Computed values

| Compound | Case | Method | Remark | Result |
|---|---|---|---|---|
| Si DB with three O nearest neighbours near the Si(001)/SiO$_2$ interface (model #2) | 2.6 Å into the amorphous SiO2 from interface 1, total charge 0, reaction: Si• + NH3 → Si-NH2 + H | r²SCAN+rVV10 + transition-state theory with a kT/h prefactor | one path at one site in one model; the released atom ends up bonded, not free; an end point may not be fully relaxed; a higher saddle may be missing; more than one step, with one saddle converged; not checked against measurements | log10 of the zero-point-corrected forward rate per second (at 125 °C) 5.9; log10 of the zero-point-corrected forward rate per second (at 400 °C) 9.0 |
| O vacancy in the vicinity of the a-In$_3$GaZn$_2$O$_8$/a-Al$_2$O$_3$ interface | 2.6 Å into the amorphous In3GaZn2O8 from interface 1, total charge +1, reaction: H in the O vacancy → the vacancy + H on a nearby anion | HISS + transition-state theory with a kT/h prefactor | one path at one site in one model; an end point may not be fully relaxed; more than one step, with one saddle converged; not checked against measurements | log10 of the zero-point-corrected forward rate per second (at 125 °C) -6.7; log10 of the zero-point-corrected forward rate per second (at 400 °C) 1.5 |
| •Si≡Si_3 centre near the interface of Si(001)/SiO$_2$/HfO$_2$ | 0.6 Å into the Si from interface 4, the lower (001) face of Si against SiO2, total charge 0, reaction: Si-F + H2O → Si-OH + HF | RPBE + transition-state theory with a kT/h prefactor | one path at one site in one model; not checked against measurements | log10 of the zero-point-corrected forward rate per second (at 125 °C) -2.3; log10 of the zero-point-corrected forward rate per second (at 400 °C) 4.2; log10 of the zero-point-corrected reverse rate per second (at 125 °C) 1.7; log10 of the zero-point-corrected reverse rate per second (at 400 °C) 6.5 |
| O vacancy near an interface of the Hf$_{0.5}$Zr$_{0.5}$O$_2$/SiO$_2$/Si(001) stack | 4.6 Å into the amorphous Hf0.5Zr0.5O2 from interface 2, the first interface of SiO2 with Hf0.5Zr0.5O2, total charge +1, reaction: H in the O vacancy → the vacancy + H on a nearby anion | r²SCAN + transition-state theory with a kT/h prefactor | one path at one site in one model; an end point may not be fully relaxed; the reactants have a lower arrangement; not checked against measurements | log10 of the zero-point-corrected forward rate per second (at 125 °C) -10.4; log10 of the zero-point-corrected forward rate per second (at 400 °C) -0.6 |
| a regular As-As bond near the interface of Al2O3 on As-terminated In0.5Ga0.5As(001) | 1.2 Å into the In0.5Ga0.5As from interface 1, the upper As-terminated (001) face of In0.5Ga0.5As against Al2O3, total charge 0, reaction: among the atoms of As-As + H2, a step that breaks As-As and H-H and forms As-H and As-H | r²SCAN+rVV10 + transition-state theory with a kT/h prefactor | one path at one site in one model; a more direct path may be much lower; not checked against measurements | log10 of the zero-point-corrected forward rate per second (at 125 °C) 0.8; log10 of the zero-point-corrected forward rate per second (at 400 °C) 6.0; log10 of the zero-point-corrected reverse rate per second (at 125 °C) 5.7; log10 of the zero-point-corrected reverse rate per second (at 400 °C) 8.9 |
| host O atom near the interface of a-SiO$_2$ on a-InGaZnO$_4$ | 5.6 Å into the amorphous SiO2 from interface 2, total charge +1, reaction: among the atoms of O-H, a step that breaks O-H and forms O-H | HSE06 + transition-state theory with a kT/h prefactor | one path at one site in one model; a more direct path may be much lower; not checked against measurements | log10 of the zero-point-corrected forward rate per second (at 125 °C) 7.7; log10 of the zero-point-corrected forward rate per second (at 400 °C) 10.0 |
| regular hafnium-oxygen bond near the interface of amorphous HfO$_2$ on amorphous SiO$_2$ | 2.1 Å into the amorphous HfO2 from interface 1, total charge 0, reaction: Hf-O + HF → Hf-F + H-O | HISS + transition-state theory with a kT/h prefactor | one path at one site in one model; not checked against measurements | log10 of the zero-point-corrected forward rate per second (at 125 °C) -1.9; log10 of the zero-point-corrected forward rate per second (at 400 °C) 4.4 |
| O vacancy in the vicinity of the a-InGaZnO$_4$/a-HfO$_2$ interface | 5.7 Å into the amorphous HfO2 from interface 1, total charge +2, reaction: H in the O vacancy + H on a nearby anion → the vacancy + H2 | HISS + transition-state theory with a kT/h prefactor | one path at one site in one model; the reactants have a lower arrangement; not checked against measurements | log10 of the zero-point-corrected forward rate per second (at 125 °C) 6.8; log10 of the zero-point-corrected forward rate per second (at 400 °C) 9.5 |
| missing O atom near the interface of an Al$_2$O$_3$ film on GaN(0001) | 2.7 Å into the amorphous Al2O3 from interface 1, the Ga face, (0001), of GaN against Al2O3, total charge 0, reaction: the O vacancy + H2 → 2 H on its cations | HISS + transition-state theory with a kT/h prefactor | one path at one site in one model; the reactants have a lower arrangement; not checked against measurements | log10 of the zero-point-corrected forward rate per second (at 125 °C) 9.7; log10 of the zero-point-corrected forward rate per second (at 400 °C) 11.3 |
| an O vacancy near the interface of amorphous HfO2 on amorphous InGa3Zn2O8 | 2.6 Å into the amorphous InGa3Zn2O8 from interface 2, total charge +2, reaction: H in the O vacancy + H on a nearby anion → the vacancy + H2 | r²SCAN + transition-state theory with a kT/h prefactor | one path at one site in one model; the reactants have a lower arrangement; not checked against measurements | log10 of the zero-point-corrected forward rate per second (at 125 °C) 8.0; log10 of the zero-point-corrected forward rate per second (at 400 °C) 10.2 |
| a Si dangling bond (backed by three C) near the interface of SiO2 on the polar faces of 4H-SiC | 0.8 Å into the 4H-SiC from interface 1, the Si face, (0001), of 4H-SiC against SiO2, total charge +1, reaction: Si-H + H in a bond of the channel → bare Si + H2 | HSE06 + transition-state theory with a kT/h prefactor | one path at one site in one model; the H2 is bound to the site; an end point may not be fully relaxed; this method missed its lab check | log10 of the zero-point-corrected forward rate per second (at 125 °C) 7.7; log10 of the zero-point-corrected forward rate per second (at 400 °C) 10.1; log10 of the zero-point-corrected reverse rate per second (at 125 °C) 1.7; log10 of the zero-point-corrected reverse rate per second (at 400 °C) 6.5 |
| near-interface trivalent silicon (two N back bonds, one O back bond), Si$_2$N$_2$O on Si(001) | 3.5 Å into the amorphous Si2N2O from interface 1, total charge 0, reaction: Si-H + HF → Si-F + H2 | r²SCAN+rVV10 + transition-state theory with a kT/h prefactor | one path at one site in one model; not checked against measurements | log10 of the zero-point-corrected forward rate per second (at 125 °C) -3.3; log10 of the zero-point-corrected forward rate per second (at 400 °C) 3.6 |